DFT results

Task: estimate the hybrid DFT (HSE06) result for a neutral vacancy on the Ti sublattice (VTi) in IrTiGe (space group P-6m2) (cell size N_atoms = 36) (remark: doubtful: the average over energy may be far from the value at the Fermi level itself, and can even change the other way).
Answer: electronic DOS in a window of about ±0.4 eV centered on the Fermi energy 0.503 states/eV per atom

Task: estimate the DFT (PBEsol) result for a neutral vacancy on the Si sublattice (VSi) (site 8 of 10) in GeSi13C2 (space group Cm) (cell size N_atoms = 32).
Answer: electronic DOS in a window of about ±0.4 eV centered on the Fermi energy 0.193 states/eV per atom

Task: estimate the TASK result for Mn5Fe5Ga2 (space group C2/m).
Answer: electronic DOS in a window of about ±0.4 eV centered on the Fermi energy 0.578 states/eV per atom, spin polarization ratio near the Fermi energy -40.38 % and largest local magnetic moment (spin contribution) 3.348 μB

Q: What does hybrid DFT (HSE06) give for MgHfPt14 (space group P4/mmm)?
A: The electronic DOS in a window of about ±0.4 eV centered on the Fermi energy is 0.765 states/eV per atom.

Q: What does optB88-vdW give for Ta4VMo (space group I4/mmm)?
A: The electronic DOS in a window of about ±0.4 eV centered on the Fermi energy is 1.265 states/eV per atom.

Q: What does r2SCAN+rVV10+SOC give for a neutral vacancy on the Mo sublattice (VMo) (site 3 of 5) in PtMo12Ge3 (space group Pmmm) (cell size N_atoms = 32)?
A: The electronic DOS in a window of about ±0.4 eV centered on the Fermi energy is 0.634 states/eV per atom.

Task: estimate the DFT (PBEsol) result for Se substituting for N in CrMo2CN2 (space group P-6m2) (1 in 8) (remark: doubtful).
Answer: electronic DOS in a window of about ±0.4 eV centered on the Fermi energy 0.520 states/eV per atom, spin polarization ratio near the Fermi energy -1.39 %, net spin magnetization integrated over the cell 0.238 μB and largest local magnetic moment (spin contribution) 2.043 μB

Q: What does optPBE-vdW give for BiSc4Se3 (space group Pmmm)?
A: The electronic DOS in a window of about ±0.4 eV centered on the Fermi energy is 0.628 states/eV per atom.